alpha-Ti$_{3}$Au
functional: DFT (PBE)
remark: doubtful
mean Fermi velocity: 1.590 10⁵ m/s

LuIn$_{3}$ in #221
functional: DFT (PBE)
remark: doubtful
mean Fermi velocity: 7.649 10⁵ m/s